Formula; System; Method; Remark; IIR per cell (E ⊥ surface) [km/mol]
OH-terminated amorphous SiO2 (4.1 OH nm⁻²); band of the antisymmetric Si-O stretch of O bonded to two Si (one mode per cell) at the reacting site after the step O-H* + Si(nPr)(OMe)3 → O-Si(nPr)(OMe)2* + MeOH, A_cell = 1.5 nm²; PBEsol; "not checked against measurements; one small patch, and a learned potential made the glass; the product may have lower forms"; 62